Computed values

Task: estimate the GGA-PBEsol result for a (110)-oriented AlSbTi$_4$ surface (space group No. 12) (film 6.8 angstroms in thickness).
Answer: electron work function 3.56 eV